DFT results

the transition state of the gas-phase ligand exchange MoO2Br2 + BCl3 → MoO2BrCl + BBrCl2 (singlet path, step 1 of 2) was studied in ωB97X-D3(BJ), where its r_B–Br (bond formed during the reaction) equals 2.31 angstrom and its B–Br Mayer BO (bond made in the reaction) equals 0.54. The 96 O atoms in amorphous InGaZnO4 (defect-free, quenched sample 2) was studied in LAK on r²SCAN geometries (remark: such values missed their lab check; a learned potential made the glass), where its mean absolute ¹⁷O NQCC (C_Q) over all O nuclei equals 3.44 MHz, its magnitude of the ¹⁷O quadrupole coupling constant C_Q averaged over the 50 atoms with 3 metal nearest neighbors equals 4.36 MHz and its magnitude of the ¹⁷O quadrupole coupling constant C_Q averaged over the 45 atoms with 4 metal nearest neighbors equals 2.44 MHz. Within HSE06 on r²SCAN geometries, an O atom (bonded to 3 In and 1 Ga; 2.96 Å from the defect) at an O vacancy (charge +2; the missing O was bonded to 1 In and 2 Ga; nearest metals Ga at 2.0 Å, Ga at 2.1 Å, In at 2.2 Å, Ga at 3.2 Å and In at 3.2 Å) in amorphous In-Ga-O with In:Ga = 3:1 (remark: such values missed their lab check; a learned potential made the glass; the sign means little, as η is near 1) is found to have a ¹⁷O NMR quadrupolar coupling parameter C_Q of -2.66 MHz. Within optB88-vdW//r²SCAN+rVV10, C6H6 adsorbed on amorphous HfO$_2$ with 6.7 OH/nm² (in-plane cell area 1.19 nm²) (remark: not checked against measurements; one patch of a glass that a learned potential made) is found to have an adsorption energy for molecular (undissociated) adsorption, negative if favorable of -0.78 eV. the electron-induced ion-pair dissociation of gaseous As(SiH$_3$)$_3$ into SiH$_3$⁺ and As(SiH$_3$)$_2$⁻ was studied in B2GP-PLYP-D3(BJ)//ωB97X-D3(BJ) (remark: not checked against measurements), where its thermochemical threshold at 0 K equals 8.79 eV. The point defect W$_\text{i}$ in wurtzite GaN (net spin moment: 1 μB for charge +3, 2 μB for charge +2, metastable defect configuration for charge +3) was studied in DFT (r2SCAN) (remark: such values missed their lab check), where its photoluminescence linewidth at 0 K for recombination of a conduction-band electron with the defect in charge state +3 equals 0.40 eV. AlH$_2$I(ads) → AlH$_2$(ads) + I(ads) on Al-terminated γ-TiAl(110) was studied in rev-vdW-DF2, where its TS Al···I distance (bond cleavage) equals 3.33 angstrom, its ν$_{imag}$ of the transition state (magnitude, slab frozen) equals 32 cm-1, its net charge on the adsorbate at the saddle point (Bader partitioning) equals -1.22 e and its ZPVE correction to the forward barrier height equals -0.04 eV. Within PBEsol on HSE06 geometries, the Ge$_\text{Si}$-Zn$_\text{Si}$ associate in c-Si (charge +1, spin 3/2, about C3v symmetry, nucleus: Si with 3 Si at 2.35 to 2.36 Å and 1 Ge at 2.39 Å, 3.95 Å from the atom with the most spin, mean of 3 alike) (remark: the ground state is unsure; probably depends on the cell's size; sensitive to the k-mesh) is found to have a net spin within the atom's Voronoi cell of 0.041 electrons. gaseous In(O)Me (name: methyloxoindium) was studied in binary-encounter-Bethe (BEB) theory on Hartree-Fock orbitals with an ωB97M-V threshold (remark: not checked against measurements), where its σ$_{ion}$ (total, electron impact, 10 eV) equals 0.347 Å², its σ$_{ion}$ (total, electron impact, 12 eV) equals 0.989 Å², its σ$_{ion}$ (total, electron impact, 15 eV) equals 2.02 Å², its σ$_{ion}$ (total, electron impact, 20 eV) equals 3.84 Å², its σ$_{ion}$ (total, electron impact, 30 eV) equals 6.28 Å² and its σ$_{ion}$ (total, electron impact, 50 eV) equals 8.61 Å². A surface Al atom (bonded to 3 O and F, and to C of the adsorbate; 1.4 Å below the adsorbate-free surface's top heavy atom) beside reacted GaMe3 (split into C2H6Ga (on F) and CH3 (on Al)) on a-Al$_2$O$_3$ (7.2 F/nm²) (0.90 nm⁻² coverage) was studied in r²SCAN+rVV10 (remark: one small patch, and a learned potential made the glass; the surface is metastable, as it has a lower form; other products may be lower), where its smallest bonded Al–O distance equals 1.85 angstrom, its maximum bond distance r$_{max}$(Al–O) equals 2.06 angstrom, its d(Al–F) equals 1.89 angstrom and its distance from surface Al to the bonded C atom of the adsorbate equals 1.97 angstrom. Within transition-state theory on optB88-vdW//r²SCAN+rVV10 (no better than guessing on published processes), the initial uptake of bis(tert-butylimido)bis(dimethylamido)molybdenum after the inhibitor butanal (100 Pa; a full layer wherever it stays) on pristine Mo(110) compared to a-SiO$_2$ with a surface OH density of 4.1 per nm² (precursor pressure of 10 Pa) (remark: r2SCAN+rVV10 missed its lab check on sticking probabilities; first steps on ideal surfaces, not a film's selectivity; one patch of a glass that a learned potential made; the slab has a lower form; this approach missed its lab check on selectivity; uptake on Mo(110) may be too low; uptake on SiO2 may be too high) is found to have a log10(R_Mo(110)/R_SiO$_2$) for uptake at 150 °C of -58.9, a log10(R_Mo(110)/R_SiO$_2$) for uptake at 250 °C of -49.8 and a log10(R_Mo(110)/R_SiO$_2$) for uptake at 350 °C of -43.6. Within rev-vdW-DF2 on r²SCAN+rVV10 geometries, single Mn atom on freestanding 1H-WS$_2$ monolayer with one S vacancy in the top S layer (remark: the same calculation in r2SCAN+rVV10 missed its lab check) is found to have a binding energy at the global-minimum site with respect to the free atom, positive if bound of 3.19 eV, a ΔE$_{TS}$ for atom permeation, referenced to the gas-phase atom of 1.43 eV, a ΔE at the most stable site, relative to an adatom on the defect-free sheet of -2.75 eV and a ΔE$_{TS}$ for passing through the sheet (ref. adatom on pristine sheet) of 1.87 eV. Al3 cluster on Mo(110) (most stable structure located, not reacted with the substrate) was studied in r²SCAN+rVV10 (remark: this method missed its lab check), where its binding energy per atom relative to isolated adatoms (positive = bound) equals 0.24 eV, its energy required to detach a single atom from the cluster onto the bare surface as an isolated adatom equals 0.36 eV, its E$_f$/atom, referenced to the bulk metal equals -0.71 eV and its average binding energy per atom of the supported cluster, free-atom reference (positive = bound) equals 4.45 eV. An O atom (bonded to 2 In and 1 Zn; 3.20 Å from the defect) at an O vacancy (charge 0; the missing O was bonded to 2 In and 2 Zn; nearest metals Zn at 1.7 Å, In at 1.7 Å, In at 2.3 Å, Zn at 3.0 Å and Ga at 3.5 Å) in amorphous phase of In-Ga-Zn-O with 1:1:2 cation stoichiometry was studied in HSE06 on r²SCAN geometries (remark: such values missed their lab check; a learned potential made the glass; the structure isn't a minimum in HSE06), where its ¹⁷O NMR quadrupolar coupling parameter C_Q equals 5.88 MHz. A vacancy of O in α-quartz SiO2 [P3221] (charge +2) was studied in DFT (r2SCAN) (remark: such values missed their lab check; the frozen core may make Si's shifts 10 to 20% too large), where its Si 2p E$_B$(defective) − E$_B$(pristine) in the initial-state picture for an atom 1.5 Å from the defect centre equals 2.38 eV, its Si 2p E$_B$(defective) − E$_B$(pristine) in the initial-state picture for an atom 3.1 Å from the defect centre equals 1.43 eV, its initial-state ΔE$_B$(Si 2p), defective minus perfect crystal, for a single atom 3.2 Å from the defect centre (lower signed value of 2 site types there) equals 1.36 eV, its initial-state chemical shift of the silicon 2p binding energy, referenced to the perfect lattice, for the atom with the higher value of 2 distinct kinds lying 3.2 Å from the centre of the defect equals 1.49 eV, its Si 2p E$_B$(defective) − E$_B$(pristine) in the initial-state picture for an atom 3.6 Å from the defect centre equals 3.05 eV and its initial-state E$_B$(defective) − E$_B$(pristine) for Si 2p, averaged over 2 atoms 4.4 Å from the defect center equals 2.23 eV. the gas-phase reaction Zn(OiPr)2 → Zn(OH)(OiPr) + propene was studied in transition-state theory on CCSD(T)//PBE0-D3(BJ) (remark: not checked against measurements), where its log10(k∞/s⁻¹) at 200 °C equals -14.6, its log10(k∞/s⁻¹) at 300 °C equals -9.5 and its log10(k∞/s⁻¹) at 400 °C equals -6.0. Within r²SCAN+rVV10, wurtzite AlN co-doped with Ca (8.33% of cation sites) and Hf (8.33% of cation sites) (zero stress, one Al$_{40}$Ca$_4$Hf$_4$N$_{48}$ special quasirandom structure (SQS)) (remark: this method missed its lab check) is found to have a high-frequency dielectric constant perpendicular to the c axis of 4.60 and an optical dielectric constant along the c-axis of 4.83. the isolated neutral Be–Mn diatomic system (most stable electronic state found, E = 0 for the dissociated atoms) was studied in scalar-relativistic CCSD(T) (remark: not checked against measurements), where its V(r = 2 Å) equals 1.334 eV and its V(r = 2.2 Å) equals 0.702 eV. a bilayer of H-MoSTe (S-Mo-Te from the bottom) on MoSe2 in AbA CbC stacking (sites lettered from the bottom, anions in capitals, strained to a common lattice) was studied in rev-vdW-DF2 (remark: not checked against measurements; sensitive to the choice of valence shells), where its E − E(AbA BaB) equals 7.54 meV per unit cell and its distance from the top atomic plane of the lower layer to the bottom atomic plane of the upper layer equals 3.045 angstrom. The point defect H$_\text{O}$ in Pb$_2$ZrTiO$_6$ [R3m, No. 160] (occupying the 9b position, with site-to-neighbor distances to 1 Ti and 1 Zr averaging 2.05 Å) was studied in hybrid DFT (HSE06) (remark: this method missed its lab check on levels), where its ZPL energy for hole capture by the 0 charge state equals 3.06 eV, its relaxation energy E$_{rel}$ (hole capture, initial charge 0) equals 1.03 eV, its ⟨ħω⟩ (h⁺ capture, initial q = 0) equals 79 meV, its classical barrier for nonradiative hole capture in charge state 0 equals 1.01 eV, its luminescence peak if a centre of charge 0 captures a hole radiatively equals 2.03 eV and its spectral width of the emission at T = 300 K (h⁺ capture, initial q = 0) equals 0.70 eV. an Cu atom occupying an W site in amorphous W$_2$C (site-averaged) was studied in PBEsol on r²SCAN geometries (remark: not checked against measurements; a learned potential made the glass; only 2 sites gave a value; sites were chosen for an easy hop of the host's atom), where its binding energy of the solute–V_W pair at neighbouring sites (positive = bound) equals -0.52 eV and its vacancy-hop activation energy relative to W self-diffusion (migration barrier difference minus binding energy) equals 0.17 eV. the aqueous cleavage of the In-N bond of [In(OH)3-NH2]⁻ (a cluster model of InN in an alkali) by H3PO4 (3 further explicit waters, etchant at 1 mol/L, a path on which the metal first binds the new group) was studied in LC-ωPBE-D3(BJ)/SMD//B3LYP-D4 (remark: this method missed its lab check; includes the metal's uptake of water; the metal may hold too few waters), where its ΔG(separated reactants → reactant complex) at 25 °C equals -124.1 kJ/mol, its Gibbs free energy change at 25 °C from the separated reactants to transition state 1 (In-O bond-forming step) equals -108.3 kJ/mol, its ΔG(INT) relative to isolated reactants (bond unbroken, new metal-bound group other than H₂O, T = 25 °C) equals -141.0 kJ/mol, its Gibbs free energy change ΔG on going from the separated reactants to the second TS (In–N scission) at 25 °C equals -91.0 kJ/mol and its ΔG$_{PC}$ relative to isolated reactants (T = 25 °C) equals -115.2 kJ/mol. Within DFT (LDA), Ge-doped polar orthorhombic Hf$_{0.5}$Zr$_{0.5}$O$_2$ (Pca2₁) with Ge on 6.25% of cation sites (film orientation (111), biaxial strain +2%, alloy model: one Hf$_{15}$Zr$_{15}$Ge$_2$O$_{64}$ SQS, domain state: single, tensor axes: 1 = long axis, 3 = P direction from the fluorite reference) (remark: not checked against measurements) is found to have an elastic modulus C11 of 290 GPa, an elastic modulus C22 of 371 GPa, an elastic modulus C33 of 377 GPa, an elastic modulus C23 of 127 GPa, an elastic modulus C13 of 88 GPa and an elastic modulus C12 of 109 GPa. Within ωB97M-V without VV10//ωB97X-D3(BJ), gaseous HfCl3(OtBu) (name: (tert-butoxo)trichlorohafnium) is found to have an electric dipole moment of 3.80 D. A Zn atom (bonded to 4 O; 3.20 Å from the defect) at an O vacancy holding one H (charge +1; as H on metal; the missing O was bonded to 3 In; nearest metals In at 2.1 Å, In at 2.3 Å, In at 2.4 Å, In at 2.9 Å and Zn at 3.2 Å) in amorphous phase of In-Ga-Zn-O with 10:1:1 cation stoichiometry was studied in HSE06 on r²SCAN geometries (remark: such values missed their lab check; a learned potential made the glass), where its zinc-67 quadrupolar coupling C_Q equals 28.1 MHz. Within DFT (r2SCAN), (111) cleavage through a layer of substitutional Ir on Cu sites in Cu [Fm$\bar{3}$m, No. 225] (iridium sheet concentration 4.52/nm², equivalent to 1 in every 4 primitive planar cells, neutral supercell, split at an interlayer distance of 2.06 Å) (remark: not checked against measurements) is found to have a relaxed work of separation W$_{sep}$ (both surfaces combined) of 3.34 J/m^2. Within r²SCAN+rVV10 on rescaled r²SCAN geometries, fluorine trapped by the silicon vacancy in TiSi [Pnma, No. 62] (F coordinated by 3 Ti, vacancy formation energy included, F from HF releasing H$_2$, removed Si referenced to elemental Si) (remark: not checked against measurements) is found to have an energy of solution ΔE$_{sol}$ (ZPE not included) of 1.50 eV and a heat of solution with the ZPE correction calculated in r2SCAN of 1.44 eV. Within r²SCAN+rVV10, the band of the in-plane vibration of H bonded to three Ru (the higher in wavenumber of 2 such; one mode per cell) at the reacting site after the step NH3 → NH2* + H* (NH3 dissociates at a bond to H) on bare Ru(0001) (1.0 nm² cell) (remark: not checked against measurements; the product may have lower forms) is found to have a surface-normal component of the infrared intensity per cell of 0.3 km/mol. Within RPBE ΔSCF on r²SCAN+rVV10 geometries, a C atom (bonded to H, C and N, and to Ir of the surface; one of 2 alike) of intact adsorbed pyrrole on bare Ir(111) surface (0.98 nm⁻² coverage) (remark: its lab check passed, but had no case like this) is found to have a C 1s binding energy (referenced to the Fermi level, calibrated to one measured line) of 285.42 eV. Within DFT (r2SCAN), an O vacancy with added N near the interface of amorphous SiO2 on amorphous InGaZnO4 (model 2) (1.3 Å into the amorphous InGaZnO4 from interface 2) (remark: one site in one model; shallow levels aren't counted; the passivant doesn't stay bonded at the defect; includes a wider rearrangement of the stack) is found to have a stable defect charge at E$_F$ − E$_V$ = 0, with E$_V$ that of a-InGaZnO$_4$ of 4 e and an equilibrium charge state at E$_F$ = E$_C$ in a-InGaZnO$_4$ of -1 e. An In atom (bonded to 6 O; 3.73 Å from the defect) at an O vacancy holding one H (charge -1; as H on metal; the missing O was bonded to 2 In and 1 Ga; nearest metals In at 1.8 Å, In at 2.1 Å, Ga at 2.1 Å, In at 3.7 Å and Ga at 3.7 Å) in amorphous In-Ga-O with In:Ga = 1:1 was studied in LAK on r²SCAN geometries (remark: such values missed their lab check, which had only other elements; a learned potential made the glass; metals trap two of the electrons, and in HSE06 such forms are almost never as stable as charge +1), where its ¹¹⁵In nuclear quadrupole coupling constant (C_Q) equals 253 MHz. Within PBEsol on r²SCAN+rVV10 geometries, a short-circuited Mo(110)/Hf$_{0.5}$Zr$_{0.5}$O$_2$(001)/Mo(110) capacitor with a polar Pca2_1 film (8 cation planes thick, ordered alloy, bcc Mo strained to fit the film, abrupt single-domain model, polarization counted from cubic fluorite, with 1 O removed for each outermost cation at its top interface, at the bottom electrode) (remark: the same calculation in r2SCAN+rVV10 missed its lab check; includes any change in the interface's bonding) is found to have a ΔΦ$_B$ for electrons (P away from electrode − P toward electrode) of -0.08 eV.